{"compound": "Mn3Co4Ga", "space_group": "I4/mmm", "method": "GGA-PBEsol", "mean spin polarisation of a current that phonons alone scatter [%]": 100, "largest spin polarisation along any direction of a current that phonons alone scatter [%]": 100, "size of the mean spin polarisation of a current that phonons alone scatter [%]": 100, "phonon-limited resistivity at 300 K along the best direction [μΩ cm]": 36.41}
{"compound": "MnFe5Al6", "space_group": "C2/m", "method": "r2SCAN meta-GGA", "volume [Å³/atom]": 13}
{"compound": "IrSb2", "space_group": "P21/c", "method": "r2SCAN+rVV10", "shear modulus [GPa]": 84, "Young's modulus [GPa]": 209}
{"compound": "LiNbO3-type ZnTiO3", "space_group": "R3c", "method": "perturbation theory (r2SCAN+U)", "electronic permittivity, as AMSET was given it": 5.5}
{"compound": "LiCaCrF6", "space_group": "P-31c", "method": "r2SCAN+U", "calculated least direct gap [eV]": 4.28}
{"compound": "LaHfN2", "space_group": "R-3m", "method": "r2SCAN meta-GGA", "volume [Å³/atom]": 14}
{"compound": "petzite (Ag3AuTe2)", "system": "(110) surface", "method": "r2SCAN meta-GGA", "remark": "may be polar", "surface energy [J/m2]": 0.3}
{"compound": "Sc4NS3", "space_group": "Cmmm", "method": "r2SCAN meta-GGA", "calculated band gap [eV]": 0.0}
{"compound": "KLi3TiO4", "space_group": "P-1", "method": "r2SCAN meta-GGA", "magnetic moment [μB/atom]": 0.0}
{"compound": "Ba2Mn2As2O", "space_group": "P63/mmc", "method": "r2SCAN+rVV10", "largest atomic moment [μB]": 3.74, "magnetisation [T]": 0.00, "lead of parallel spins over the best other order [meV per magnetic atom]": -104}
{"compound": "CaW2O6", "space_group": "Pnma", "method": "HSE06 hybrid DFT", "volume [Å³/atom]": 13}
{"compound": "Nd2Co3Al9", "space_group": "Cmcm", "method": "GGA-PBEsol", "formation energy [eV/atom]": -0.5}